Relaxed structures from a DFT study of these cases:
- C on O's site with added F near the interface of amorphous SiO2 on amorphous InGaZnO4
- C on O's site near the interface of amorphous SiO2 on amorphous InGaZnO4

They can include metastable forms and reference structures, such as a clean host or a free molecule. Learned potentials proposed many of the starting structures, and made any amorphous part.

A periodic cell (CGa20In20O149Si35Zn20, charge +3, net moment 1 μB), relaxed in r2SCAN:
245
Lattice="11 0 0 0 11 0 0 0 26.3236" pbc="T T T"
Si 9.342 10.09 0.14
O 7.673 9.965 0.342
O 6.705 1.794 0.371
Zn 0.559 5.635 0.4
O 4.634 10.201 0.388
O 1.644 7.345 0.5
O 1.967 2.374 0.645
O 4.604 3.614 0.569
O 9.867 0.538 0.667
Zn 8.736 2.153 0.653
O 1.851 10.264 0.675
O 9.649 5.845 0.846
Ga 6.276 0.102 0.858
In 5.427 5.649 0.866
O 10.115 8.966 1.033
O 6.752 7.317 1.282
In 0.849 0.839 1.615
In 8.902 7.422 1.802
Ga 0.928 8.646 1.787
Zn 2.805 3.689 1.918
O 1.045 4.724 2.142
O 8.959 3.234 2.2
Zn 4.353 9.566 2.42
O 4.33 5.512 2.624
O 6.076 10.935 2.67
Ga 10.584 3.73 2.845
O 2.526 8.564 2.789
O 10.891 7.43 3.003
O 3.347 0.102 3.086
O 6.039 2.994 3.068
O 0.502 10.257 3.123
O 0.35 2.078 3.202
Zn 3.509 7.058 3.54
Zn 6.542 7.462 3.459
O 8.234 8.524 3.476
In 4.798 1.462 3.592
Zn 7.832 2.607 3.617
O 3.222 2.926 3.621
Ga 5.461 4.574 3.775
O 7.003 5.654 3.914
Zn 0.823 5.912 3.851
O 4.958 8.375 3.874
Ga 2.155 10.072 4.033
Zn 7.412 10.276 3.982
O 8.457 0.889 4.357
O 10.294 4.682 4.459
In 10.599 0.733 4.637
In 9.979 8.279 4.692
O 2.43 6.212 4.903
Ga 2.609 2.225 5.202
O 1.698 0.603 5.322
O 4.809 4.561 5.478
O 7.348 3.212 5.58
In 8.169 5.181 5.601
O 2.615 9.097 5.573
O 4.373 1.663 5.711
O 6.705 9.885 5.743
Zn 4.748 9.007 5.842
O 10.292 9.97 5.759
O 0.204 7.186 6.059
O 8.63 7.24 6.107
Zn 10.91 3.84 6.203
Ga 3.2 5.04 6.229
O 10.259 2.015 6.302
O 1.94 3.6 6.301
In 8.148 1.405 6.486
Ga 1.942 7.597 6.472
O 5.665 7.468 6.728
Ga 7.229 8.393 6.675
Ga 5.717 3.524 6.752
O 9.544 4.913 7.229
In 1.987 10.543 7.203
Ga 4.572 0.907 7.497
O 2.898 6.357 7.458
Ga 10.104 6.721 7.475
O 4.231 10.102 7.482
O 6.212 1.777 7.57
O 6.767 4.915 7.592
Zn 9.855 10.191 7.587
O 4.146 3.928 7.901
O 2.818 1.342 7.985
O 1.65 8.68 8.144
O 0.317 0.067 8.414
Zn 10.52 1.833 8.38
Ga 2.486 3.089 8.405
Zn 5.577 6.516 8.388
O 8.59 2.267 8.481
C 8.023 8.658 8.495
O 9.303 8.385 8.615
Ga 7.976 4.024 8.704
O 0.659 3.384 8.784
O 0.29 6.33 8.845
In 2.278 7.006 9.42
Ga 6.758 1.46 9.457
O 4.377 7.667 9.517
O 7.375 9.085 9.488
O 5.031 0.656 9.617
In 4.554 9.648 9.634
Ga 10.791 4.773 9.672
O 6.629 3.285 9.917
Zn 4.856 4.12 9.904
O 8.954 4.986 9.925
Zn 0.947 9.699 9.974
O 3.175 3.041 10.215
O 6.259 6.106 10.413
O 3.472 5.586 10.568
O 2.795 10.211 10.71
O 7.671 0.643 10.811
O 10.429 10.479 10.862
In 3.17 1.186 11.065
O 1.402 8.052 11.093
In 8.57 9.708 11.217
O 0.539 5.028 11.334
Ga 7.906 5.854 11.259
O 9.748 2.56 11.432
Ga 4.765 6.748 11.363
Zn 2.344 4.259 11.511
O 8.922 7.331 11.702
Ga 10.644 1.004 11.912
In 7.733 2.557 11.91
O 1.313 1.771 11.994
O 4.756 8.537 12.04
O 5.671 2.397 12.279
In 0.173 6.935 12.384
Zn 10.546 3.888 12.627
O 7.566 4.598 12.562
In 2.699 8.965 12.78
O 7.607 9.489 13.008
O 3.579 1.061 13.119
O 4.569 5.727 13.067
O 9.876 0.067 13.385
O 2.451 4.194 13.444
O 2.196 6.888 13.396
Si 5.098 1.504 13.541
O 10.199 5.54 13.647
Zn 8.512 7.839 13.64
Ga 5.738 9.176 13.576
O 5.913 0.111 13.725
O 10.407 8.431 13.667
O 1.345 10.23 13.713
In 5.953 4.236 13.92
Si 3.118 5.639 13.903
In 1.92 2.111 14.049
Zn 7.861 0.168 14.088
O 8.19 2.093 14.062
O 10.829 2.688 14.129
Si 10.822 9.928 14.13
O 6.569 7.662 14.364
O 4.053 9.189 14.537
O 5.095 2.554 14.742
Si 9.456 2.57 15.001
Si 9.744 5.48 15.206
O 8.625 6.673 15.416
O 9.079 4.051 15.539
O 3.439 5.629 15.481
O 6.375 5.253 15.585
Si 6.957 6.712 15.638
O 10.361 10.057 15.692
O 2.092 2.057 16.017
O 0.03 5.715 16.128
Si 4.018 9.665 16.114
O 9.721 1.567 16.234
O 5.382 10.512 16.317
O 7.889 10.785 16.408
O 2.724 10.538 16.485
Si 9.508 0.023 16.666
O 4.38 3.699 17.047
Si 3.582 5.081 17.014
O 6.591 7.435 17.023
O 4.135 8.425 17.129
Si 2.449 1.007 17.161
Si 6.503 0.142 17.271
O 6.291 1.738 17.399
O 2.076 4.926 17.607
Si 0.569 5.507 17.631
Si 4.949 2.502 17.943
Si 5.209 7.477 17.882
O 3.772 1.394 18.033
O 4.448 6.066 17.971
O 1.231 0.92 18.216
O 9.888 10.757 18.196
O 0.566 6.984 18.295
O 10.57 4.538 18.468
O 6.511 10.48 18.753
Si 10.892 0.71 19.064
O 10.034 2.065 19.291
O 5.708 8.031 19.328
O 5.356 3.092 19.403
O 2.606 8.038 19.643
Si 10.323 3.577 19.744
Si 1.133 7.367 19.743
Si 5.855 9.55 19.907
O 4.328 9.934 20.311
O 3.125 4.096 20.371
O 0.268 0.048 20.479
O 0.156 8.419 20.486
Si 4.694 3.864 20.637
O 1.259 6.028 20.632
O 0.651 3.497 20.656
O 9.097 4.133 20.69
O 5.322 5.346 20.887
Si 3.336 8.793 20.88
Si 1.76 4.567 21.066
O 6.657 9.635 21.306
Si 0.62 9.73 21.325
O 2.186 9.564 21.719
O 4.076 7.644 21.791
O 4.877 2.987 21.992
Si 5.036 6.377 22.095
Si 8.781 3.921 22.254
O 7.454 3.054 22.518
O 6.485 6.937 22.533
O 1.938 4.623 22.672
O 10.845 9.811 22.727
O 6.024 0.788 22.77
Si 6.73 10.335 22.779
Si 6.034 2.382 22.931
O 8.914 8.033 22.941
O 10.085 3.276 22.957
O 8.322 10.621 22.984
O 8.565 5.357 23.1
O 4.397 5.488 23.333
Si 7.883 6.853 23.281
Si 9.425 9.525 23.372
Si 2.953 4.941 23.86
O 6.155 9.447 24.007
O 5.693 2.748 24.484
Si 10.581 3.238 24.494
O 0.755 2.133 24.678
O 2.971 3.568 24.759
O 2.418 6.202 24.756
O 7.638 6.872 24.91
O 9.65 9.646 24.968
O 10.956 4.719 25.078
O 2.945 8.972 25.089
O 3.04 0.801 25.178
O 9.179 2.965 25.32
Si 2.235 2.244 25.353
In 8.729 5.083 25.52
Si 2.843 7.449 25.691
In 6.285 8.347 25.697
Si 3.101 10.358 25.941
Si 5.889 3.091 26.038
O 6.857 4.418 26.216
O 4.417 7.193 26.167

A periodic cell (CGa20In20O149Si35Zn20, charge +4), relaxed in r2SCAN:
245
Lattice="11 0 0 0 11 0 0 0 26.3236" pbc="T T T"
Si 9.353 10.047 0.142
O 7.684 9.934 0.348
O 6.705 1.767 0.363
Zn 0.599 5.59 0.351
O 4.65 10.183 0.411
O 1.675 7.317 0.515
O 9.875 0.505 0.645
Zn 8.745 2.124 0.609
O 1.959 2.299 0.61
O 4.613 3.599 0.563
O 1.875 10.222 0.693
In 5.469 5.635 0.833
O 9.689 5.845 0.805
Ga 6.297 0.077 0.863
O 10.128 8.953 1.07
O 6.789 7.307 1.315
In 0.829 0.778 1.589
Zn 2.85 3.605 1.835
In 8.946 7.383 1.821
Ga 0.963 8.594 1.79
O 9.052 3.197 2.142
O 1.125 4.657 2.053
Zn 4.408 9.567 2.443
O 4.394 5.561 2.597
O 6.13 10.9 2.691
Ga 10.701 3.626 2.778
O 2.598 8.558 2.768
O 6.091 3.007 3.032
O 10.928 7.389 3.004
O 3.416 0.101 3.127
O 0.435 1.975 3.223
O 0.526 10.184 3.159
Zn 6.537 7.452 3.407
Zn 3.555 7.057 3.517
O 8.255 8.483 3.549
In 4.87 1.469 3.585
Zn 7.914 2.711 3.597
O 3.294 2.938 3.597
Ga 5.428 4.551 3.746
Zn 0.864 5.822 3.809
O 6.979 5.66 3.953
O 5.016 8.415 3.974
Ga 2.205 10.052 4.014
Zn 7.515 10.287 3.977
O 8.549 0.925 4.253
O 10.472 4.535 4.372
In 10.64 0.606 4.664
In 10.005 8.228 4.709
O 2.496 6.156 4.862
Ga 2.621 2.203 5.152
O 1.757 0.554 5.323
O 4.827 4.606 5.47
O 2.614 9.016 5.53
O 7.276 3.161 5.556
O 4.432 1.742 5.732
In 7.727 5.304 5.831
O 0.203 6.911 5.872
Zn 4.657 8.815 5.906
O 10.324 9.852 5.89
Zn 10.786 3.619 6.044
O 7.224 10.228 5.963
O 1.887 3.532 6.268
Ga 3.183 4.96 6.252
Ga 1.909 7.467 6.308
In 8.072 1.318 6.365
O 10.202 1.798 6.36
O 8.685 7.285 6.389
Ga 5.577 3.324 6.64
O 5.898 7.546 6.736
Ga 7.376 8.626 6.86
O 9.379 4.678 7.083
In 2.075 10.468 7.186
Ga 10.159 6.347 7.275
O 2.923 6.368 7.415
O 4.246 10.005 7.447
Ga 4.588 0.805 7.564
O 6.213 1.68 7.551
O 6.628 4.804 7.607
O 4.051 3.865 7.83
Zn 10.53 9.444 7.769
O 2.843 1.281 7.948
O 1.362 8.539 7.879
Zn 10.485 1.622 8.409
O 8.53 2.079 8.435
Ga 2.409 2.993 8.39
Zn 5.532 6.589 8.383
O 0.479 10.967 8.507
Ga 7.935 3.889 8.627
O 0.578 3.258 8.8
O 0.195 6.193 8.758
C 7.835 8.983 8.768
O 9.083 9.072 9.076
In 2.165 7.033 9.344
Ga 6.763 1.432 9.434
O 4.25 7.702 9.47
O 5.044 0.608 9.57
Ga 10.722 4.65 9.697
O 7.013 9.162 9.716
Zn 4.805 4.136 9.787
O 8.878 4.931 9.82
O 6.588 3.252 9.884
In 4.684 9.611 9.897
O 3.161 3.039 10.17
O 6.166 6.099 10.328
Zn 1.034 10.005 10.257
O 3.36 5.602 10.527
O 7.642 0.697 10.849
O 2.896 10.31 10.912
O 10.46 10.784 10.944
O 1.33 8.153 10.974
In 3.378 1.304 11.231
Ga 7.838 5.83 11.151
O 0.484 5.077 11.311
Ga 4.669 6.736 11.306
In 8.647 9.878 11.258
O 9.669 2.7 11.469
Zn 2.262 4.218 11.482
O 8.894 7.25 11.65
In 7.606 2.563 11.92
O 1.387 1.939 12.035
O 4.788 8.557 11.994
Ga 10.665 1.242 12.071
O 5.453 2.155 12.101
In 0.14 7.006 12.303
O 7.432 4.608 12.494
Zn 10.425 4.031 12.658
In 2.715 9.056 12.844
O 4.539 5.801 13.036
O 7.617 9.515 12.987
O 3.52 1.036 13.349
O 2.175 6.977 13.338
O 9.832 0.147 13.431
O 2.414 4.284 13.431
Zn 8.481 7.808 13.549
Si 5.075 1.494 13.566
O 10.341 8.507 13.555
Ga 5.77 9.19 13.565
O 10.177 5.653 13.665
O 1.291 10.266 13.705
O 5.918 0.12 13.78
Si 3.085 5.721 13.873
O 8.133 2.144 14.046
In 5.952 4.424 13.988
In 1.906 2.244 14.111
O 10.77 2.704 14.065
Si 10.771 9.969 14.119
Zn 7.853 0.188 14.151
O 6.59 7.664 14.336
O 4.08 9.195 14.538
O 5.228 2.657 14.642
Si 9.41 2.607 14.979
Si 9.748 5.549 15.234
O 3.45 5.692 15.444
O 9.077 4.104 15.507
O 8.648 6.751 15.47
O 6.405 5.348 15.679
Si 6.989 6.812 15.681
O 10.325 10.048 15.687
O 2.029 2.16 16.076
O 0.054 5.74 16.13
Si 4.008 9.717 16.112
O 9.7 1.587 16.194
O 5.375 10.546 16.332
O 2.724 10.629 16.418
O 7.874 10.816 16.408
Si 9.497 0.045 16.659
O 4.398 3.742 16.986
Si 3.603 5.132 16.983
O 6.567 7.598 17.009
O 4.079 8.489 17.146
Si 2.434 1.064 17.166
Si 6.494 0.178 17.287
O 6.285 1.777 17.382
O 2.106 4.967 17.586
Si 0.595 5.537 17.636
Si 4.95 2.557 17.922
O 4.478 6.115 17.928
Si 5.186 7.556 17.88
O 3.768 1.454 18.015
O 1.241 0.906 18.236
O 9.883 10.788 18.185
O 0.592 7.011 18.301
O 10.595 4.56 18.459
O 6.499 10.528 18.771
Si 10.887 0.726 19.07
O 10.04 2.091 19.269
O 5.686 8.077 19.333
O 5.355 3.156 19.373
Si 10.33 3.599 19.733
O 2.622 8.056 19.67
Si 1.147 7.388 19.757
Si 5.853 9.588 19.929
O 3.121 4.112 20.368
O 4.331 9.968 20.354
O 0.24 0.066 20.491
O 0.161 8.438 20.488
Si 4.691 3.893 20.629
O 1.26 6.044 20.641
O 0.652 3.511 20.651
O 9.099 4.156 20.67
O 5.306 5.378 20.888
Si 3.338 8.82 20.912
Si 1.758 4.58 21.07
O 6.676 9.647 21.316
Si 0.612 9.75 21.333
O 2.178 9.594 21.733
O 4.072 7.669 21.827
O 4.885 2.996 21.971
Si 5.025 6.391 22.111
Si 8.783 3.921 22.231
O 7.456 3.055 22.491
O 6.478 6.937 22.554
O 1.936 4.622 22.677
O 10.836 9.815 22.735
O 6.027 0.793 22.764
Si 6.731 10.341 22.793
Si 6.038 2.387 22.912
O 10.087 3.258 22.919
O 8.908 8.021 22.937
O 8.319 10.614 23.034
O 8.568 5.346 23.101
O 4.393 5.481 23.34
Si 7.883 6.84 23.284
Si 9.424 9.506 23.382
Si 2.96 4.906 23.865
O 6.132 9.461 24.018
O 5.704 2.753 24.471
Si 10.583 3.199 24.453
O 0.753 2.087 24.634
O 2.976 3.514 24.739
O 2.437 6.143 24.807
O 7.64 6.851 24.918
O 10.964 4.674 25.047
O 9.662 9.573 24.982
O 2.967 8.936 25.098
O 3.044 0.748 25.157
Si 2.23 2.186 25.315
O 9.177 2.931 25.276
In 8.755 5.056 25.5
Si 2.872 7.417 25.704
In 6.308 8.339 25.686
Si 3.118 10.323 25.946
Si 5.899 3.068 26.027
O 6.883 4.385 26.222
O 4.456 7.181 26.163

A periodic cell (CGa20In20O149Si35Zn20, charge +6), relaxed in r2SCAN:
245
Lattice="11 0 0 0 11 0 0 0 26.3236" pbc="T T T"
Si 9.216 9.913 0.141
O 6.59 1.71 0.276
Zn 0.588 5.396 0.282
O 7.541 9.843 0.272
O 4.509 10.083 0.367
O 1.835 2.192 0.537
O 4.535 3.575 0.544
Zn 8.641 2.037 0.552
O 1.587 7.191 0.552
O 1.714 10.086 0.643
Ga 6.141 0.014 0.679
O 9.726 0.37 0.665
O 9.672 5.531 0.756
In 5.435 5.552 0.835
O 9.914 8.82 1.154
O 6.843 7.251 1.377
In 0.699 0.673 1.525
In 8.913 7.062 1.726
Ga 0.868 8.505 1.764
Zn 2.64 3.398 1.857
O 0.999 4.553 2.114
O 8.918 3.025 2.155
Zn 4.31 9.511 2.374
O 6.035 10.911 2.538
O 4.683 5.712 2.728
Ga 10.541 3.539 2.79
O 2.498 8.474 2.76
O 3.291 0.063 2.955
O 6.053 2.966 2.995
O 10.724 7.229 2.993
O 0.268 1.859 3.143
O 0.418 10.033 3.17
Zn 6.415 7.348 3.369
In 4.732 1.468 3.45
Zn 3.52 7.035 3.528
Zn 7.817 2.454 3.587
O 3.149 2.876 3.614
Zn 7.391 10.303 3.69
Ga 5.655 4.554 3.789
Zn 0.805 5.69 3.879
O 7.207 5.67 3.938
O 4.995 8.472 3.948
Ga 2.158 10.027 3.965
O 10.297 4.431 4.444
O 7.916 8.597 4.378
O 8.368 0.714 4.483
In 10.606 0.544 4.664
In 10.108 8.243 4.683
O 2.498 6.071 4.827
O 1.73 0.498 5.259
Ga 2.675 2.122 5.256
O 4.882 4.514 5.431
O 7.388 3.157 5.459
O 2.6 8.985 5.478
O 4.453 1.524 5.584
In 8.32 5.044 5.574
O 0.253 6.83 5.811
Zn 4.567 8.807 5.905
O 10.352 9.816 5.898
Zn 10.988 3.522 6.203
Ga 7.45 8.258 6.193
O 10.287 1.759 6.298
O 1.97 3.54 6.307
Ga 3.281 4.962 6.25
Ga 1.932 7.438 6.284
In 8.255 1.527 6.511
O 8.822 7.088 6.456
Ga 5.777 3.52 6.726
O 5.867 7.583 6.677
In 2.09 10.467 7.148
O 9.641 4.586 7.181
Ga 10.32 6.309 7.331
O 7.689 9.797 7.318
Ga 4.631 0.86 7.435
O 3.01 6.404 7.372
O 4.247 10.047 7.405
O 6.29 1.747 7.461
O 6.898 4.849 7.479
O 2.869 1.36 7.734
O 4.156 3.896 7.812
O 1.34 8.513 7.812
Zn 10.541 9.514 7.792
Ga 2.45 2.996 8.399
Zn 5.678 6.816 8.434
O 8.613 2.138 8.54
O 0.586 10.972 8.514
C 7.821 9.483 8.596
Ga 8.035 3.975 8.664
O 0.353 6.151 8.791
O 0.616 3.187 8.896
Zn 10.477 1.511 9.096
O 9.024 9.404 9.068
In 2.228 7.103 9.329
Ga 6.723 1.532 9.413
O 6.856 9.28 9.364
O 5.02 0.732 9.457
O 4.268 7.806 9.461
Ga 10.8 4.633 9.742
O 6.608 3.354 9.847
Zn 4.818 4.246 9.76
O 8.966 5.034 9.824
In 4.677 9.735 9.848
O 3.208 3.099 10.14
O 6.233 6.232 10.289
Zn 1.07 10.113 10.287
O 3.43 5.667 10.522
O 10.514 0.195 10.775
O 7.618 0.769 10.807
O 1.34 8.265 10.936
O 2.938 10.422 10.932
Ga 7.901 5.931 11.13
In 3.435 1.405 11.276
O 0.544 5.135 11.342
Ga 4.718 6.834 11.297
In 8.778 10.104 11.306
O 9.705 2.817 11.431
Zn 2.314 4.273 11.491
O 8.97 7.332 11.623
In 7.622 2.638 11.9
O 4.825 8.649 11.969
O 1.483 2.102 12.064
O 5.468 2.166 12.067
Ga 10.752 1.444 12.203
In 0.196 7.076 12.279
O 7.457 4.686 12.451
Zn 10.401 4.154 12.665
In 2.768 9.15 12.85
O 7.648 9.58 12.918
O 4.597 5.913 13.029
O 9.831 0.127 13.27
O 2.225 7.071 13.303
O 3.561 1.119 13.405
O 2.489 4.384 13.44
Zn 8.518 7.878 13.509
O 10.388 8.554 13.54
Ga 5.801 9.247 13.546
Si 5.127 1.553 13.57
O 1.299 10.366 13.63
O 10.202 5.753 13.661
O 5.951 0.168 13.782
Si 3.142 5.832 13.87
O 8.174 2.156 13.992
O 10.773 2.683 13.978
In 6.002 4.544 13.987
Si 10.798 10.025 14.072
Zn 7.858 0.212 14.195
In 2.002 2.386 14.157
O 6.662 7.757 14.331
O 4.114 9.244 14.534
O 5.338 2.743 14.602
Si 9.421 2.652 14.945
Si 9.779 5.626 15.231
O 9.112 4.161 15.428
O 3.495 5.802 15.439
O 8.695 6.829 15.493
O 10.317 10.155 15.617
O 6.453 5.443 15.682
Si 7.039 6.909 15.694
O 1.949 2.205 16.111
O 0.094 5.771 16.115
Si 4.024 9.77 16.113
O 9.703 1.654 16.171
O 5.389 10.601 16.331
O 2.734 10.688 16.384
O 7.881 10.877 16.407
Si 9.506 0.111 16.647
O 4.412 3.796 16.927
Si 3.635 5.2 16.969
O 6.583 7.697 17.006
Si 2.429 1.102 17.171
O 4.084 8.546 17.152
Si 6.494 0.229 17.304
O 6.298 1.831 17.381
O 2.139 5.025 17.567
Si 0.622 5.574 17.63
Si 4.955 2.62 17.889
O 4.521 6.162 17.921
Si 5.201 7.615 17.88
O 3.777 1.513 17.979
O 9.914 10.813 18.154
O 1.276 0.904 18.276
O 0.594 7.041 18.303
O 10.617 4.582 18.428
O 6.476 10.577 18.789
Si 10.898 0.745 19.075
O 10.044 2.111 19.228
O 5.329 3.238 19.339
O 5.687 8.116 19.341
Si 10.321 3.621 19.695
O 2.606 8.076 19.701
Si 1.123 7.42 19.769
Si 5.842 9.621 19.947
O 3.082 4.183 20.347
O 4.324 9.981 20.406
O 0.201 0.098 20.513
O 0.131 8.475 20.485
O 0.619 3.537 20.645
Si 4.646 3.931 20.606
O 9.065 4.165 20.613
O 1.204 6.08 20.666
O 5.283 5.394 20.93
Si 3.311 8.84 20.947
Si 1.716 4.615 21.064
O 6.683 9.658 21.331
Si 0.576 9.775 21.347
O 2.141 9.617 21.759
O 4.803 2.982 21.921
O 4.029 7.678 21.873
Si 8.725 3.885 22.156
Si 4.964 6.391 22.151
O 7.374 3.063 22.417
O 6.408 6.933 22.649
O 1.888 4.62 22.677
O 10.777 9.822 22.745
O 5.988 0.794 22.757
Si 6.675 10.336 22.813
Si 5.965 2.388 22.855
O 9.995 3.168 22.85
O 8.87 7.984 22.918
O 8.527 5.301 23.079
O 8.251 10.565 23.164
Si 7.857 6.803 23.279
O 4.327 5.463 23.375
Si 9.387 9.458 23.405
Si 2.921 4.799 23.869
O 5.988 9.489 24.026
O 5.627 2.781 24.41
Si 10.513 3.058 24.37
O 0.669 1.935 24.546
O 2.916 3.357 24.667
O 7.652 6.804 24.933
O 10.927 4.521 24.973
O 2.41 5.936 24.953
O 9.645 9.424 25.016
O 2.926 0.606 25.117
O 2.854 8.777 25.093
Si 2.135 2.055 25.237
O 9.113 2.793 25.215
In 8.708 4.915 25.38
In 6.242 8.252 25.59
Si 2.811 7.284 25.756
Si 2.98 10.187 25.902
Si 5.808 3.04 25.973
O 6.835 4.327 26.197
O 4.419 7.128 26.224

A periodic cell (CGa20In20O149Si35Zn20, charge +6), relaxed in r2SCAN:
245
Lattice="11 0 0 0 11 0 0 0 26.3236" pbc="T T T"
Si 9.323 10.013 0.106
Zn 0.612 5.505 0.248
O 6.666 1.766 0.323
O 7.661 9.905 0.345
O 1.74 7.211 0.433
O 4.579 10.19 0.398
Zn 8.686 2.135 0.549
O 1.948 2.262 0.531
O 4.591 3.605 0.539
O 9.817 0.494 0.574
O 9.705 5.802 0.723
O 1.813 10.18 0.66
Ga 6.253 0.063 0.768
In 5.473 5.626 0.816
O 10.159 8.972 1.061
O 6.824 7.288 1.272
In 0.749 0.787 1.427
Ga 1.017 8.475 1.598
Zn 2.854 3.565 1.749
In 8.981 7.339 1.746
O 1.133 4.608 1.972
O 9.044 3.172 2.107
Zn 4.341 9.602 2.367
O 4.413 5.637 2.589
O 6.1 10.967 2.613
Ga 10.71 3.602 2.709
O 2.538 8.61 2.717
O 0.016 7.304 2.832
O 6.069 3.104 3.025
O 0.387 1.901 3.094
O 3.399 0.112 3.161
Zn 6.602 7.53 3.314
O 0.33 10.113 3.449
In 4.851 1.537 3.512
Zn 7.878 2.757 3.54
Zn 3.515 7.106 3.497
O 8.363 8.534 3.473
O 3.249 2.961 3.554
Zn 0.921 5.77 3.724
Ga 5.443 4.66 3.761
Zn 7.533 10.344 3.801
O 5.011 8.421 3.878
O 6.974 5.766 3.993
Ga 2.136 10.095 3.989
O 10.557 4.479 4.332
O 8.477 0.985 4.355
In 10.289 8.44 4.422
In 10.604 0.723 4.668
O 2.481 6.174 4.846
Ga 2.651 2.234 5.14
O 1.705 0.636 5.335
O 7.24 3.302 5.529
O 4.826 4.702 5.487
O 2.479 9.076 5.472
Zn 4.953 9.326 5.558
O 6.854 9.975 5.649
O 4.464 1.816 5.689
In 7.805 5.326 5.826
O 0.193 7.104 5.799
O 9.785 9.785 6.001
Zn 10.889 3.682 6.07
O 1.929 3.547 6.288
Ga 3.175 5.01 6.265
Ga 1.935 7.525 6.276
In 8.129 1.617 6.393
O 10.233 1.855 6.382
O 8.644 7.214 6.394
Ga 8.085 8.964 6.475
Ga 5.514 3.363 6.618
O 9.47 4.709 7.049
O 4.28 10.047 7.134
Ga 10.201 6.41 7.184
In 2.171 10.507 7.161
O 2.905 6.423 7.402
O 6.271 1.771 7.5
Ga 4.714 0.76 7.563
O 6.648 4.971 7.662
Zn 10.606 9.525 7.789
O 4.066 3.897 7.85
O 1.377 8.607 7.894
O 2.981 1.268 8.001
O 6.76 8.225 8.046
Ga 2.443 2.974 8.389
O 8.531 9.466 8.374
O 0.539 0.038 8.47
Zn 10.51 1.67 8.469
O 8.552 2.164 8.49
Ga 7.864 3.964 8.735
O 0.204 6.269 8.704
Zn 5.743 6.557 8.668
O 0.606 3.3 8.78
C 7.478 8.87 8.89
In 2.228 7.071 9.34
O 5.329 0.344 9.368
Ga 6.876 1.404 9.448
O 4.325 7.714 9.496
Ga 10.731 4.725 9.633
Zn 4.769 4.08 9.84
O 6.552 3.219 9.908
O 8.882 4.978 9.862
O 7.169 8.993 10.105
O 3.128 3.017 10.192
In 4.799 9.558 10.193
Zn 1.067 9.98 10.268
O 3.373 5.593 10.541
O 6.193 6.048 10.534
O 10.414 10.746 10.809
O 7.639 0.692 10.947
O 2.94 10.32 10.948
O 1.367 8.145 10.992
In 3.24 1.322 11.335
O 0.46 5.074 11.283
Ga 7.886 5.798 11.295
Ga 4.656 6.66 11.43
O 9.598 2.674 11.474
Zn 2.232 4.237 11.492
In 8.656 9.936 11.512
O 8.922 7.243 11.726
Ga 10.61 1.214 11.999
O 1.307 1.932 12.044
In 7.54 2.515 12.024
O 5.329 2.039 12.053
O 4.76 8.487 12.107
In 0.14 6.978 12.314
Zn 10.405 3.992 12.64
O 7.432 4.547 12.592
In 2.686 9.017 12.94
O 4.498 5.72 13.098
O 7.599 9.466 13.201
O 9.789 0.075 13.308
O 3.423 1.042 13.441
O 2.155 6.938 13.362
O 2.34 4.254 13.45
Si 4.999 1.447 13.566
O 10.363 8.485 13.564
O 10.164 5.611 13.663
Zn 8.501 7.755 13.651
Ga 5.743 9.107 13.703
O 1.268 10.289 13.689
O 5.823 0.06 13.758
Si 3.035 5.669 13.923
O 8.104 2.057 14.105
O 10.716 2.663 14.071
In 5.943 4.432 14.104
Si 10.751 9.965 14.096
In 1.815 2.234 14.179
Zn 7.715 0.155 14.335
O 6.533 7.522 14.367
O 5.272 2.611 14.609
O 4.042 9.124 14.618
Si 9.377 2.577 15.014
Si 9.75 5.51 15.239
O 9.047 4.081 15.51
O 3.429 5.655 15.479
O 8.648 6.721 15.487
O 10.287 10.076 15.647
O 6.437 5.278 15.814
Si 6.987 6.756 15.751
O 1.975 2.135 16.138
O 0.07 5.706 16.109
O 9.682 1.577 16.236
Si 3.984 9.681 16.187
O 5.375 10.493 16.34
O 7.859 10.791 16.43
O 2.704 10.604 16.453
Si 9.489 0.031 16.682
O 4.372 3.701 16.976
Si 3.586 5.098 17.023
O 6.559 7.592 17.042
Si 2.412 1.036 17.214
O 4.07 8.47 17.232
Si 6.47 0.143 17.32
O 6.27 1.741 17.372
O 2.09 4.952 17.619
Si 0.577 5.518 17.635
Si 4.941 2.527 17.921
Si 5.184 7.519 17.933
O 3.766 1.419 18.032
O 4.485 6.074 17.95
O 9.889 10.731 18.19
O 1.242 0.857 18.299
O 0.553 6.993 18.295
O 10.56 4.525 18.41
O 6.485 10.492 18.794
Si 10.866 0.688 19.096
O 10.004 2.05 19.241
O 5.368 3.139 19.355
O 5.697 8.03 19.382
Si 10.306 3.563 19.685
O 2.593 8.025 19.673
Si 1.112 7.366 19.755
Si 5.842 9.552 19.958
O 3.115 4.11 20.295
O 4.317 9.93 20.358
O 0.186 0.046 20.529
O 0.139 8.418 20.5
O 0.64 3.471 20.585
Si 4.678 3.883 20.592
O 9.075 4.131 20.612
O 1.22 6.009 20.621
O 5.307 5.361 20.852
Si 3.312 8.79 20.912
Si 1.743 4.542 21.006
O 6.667 9.627 21.341
Si 0.595 9.725 21.348
O 2.163 9.575 21.736
O 4.044 7.635 21.829
O 4.839 2.981 21.937
Si 5.017 6.366 22.076
Si 8.757 3.892 22.166
O 7.416 3.058 22.447
O 6.459 6.931 22.536
O 1.941 4.546 22.612
O 6.011 0.793 22.747
O 10.836 9.789 22.764
Si 6.718 10.348 22.799
Si 6.003 2.387 22.87
O 10.052 3.206 22.85
O 8.89 8.008 22.862
O 8.568 5.322 23.04
O 8.308 10.603 23.056
Si 7.886 6.815 23.213
O 4.409 5.425 23.295
Si 9.406 9.474 23.357
Si 2.971 4.845 23.785
O 6.096 9.507 24.047
O 5.67 2.76 24.433
Si 10.56 3.154 24.375
O 0.722 2.036 24.575
O 2.971 3.465 24.682
O 2.447 6.095 24.712
O 7.67 6.825 24.858
O 10.96 4.628 24.959
O 9.611 9.468 24.972
O 2.993 0.693 25.093
O 2.941 8.898 25.06
Si 2.206 2.146 25.229
O 9.159 2.907 25.22
In 8.748 5.027 25.415
Si 2.915 7.354 25.599
In 6.349 8.285 25.616
Si 3.078 10.286 25.893
Si 5.87 3.074 25.982
O 4.494 7.146 26.073
O 6.874 4.373 26.193
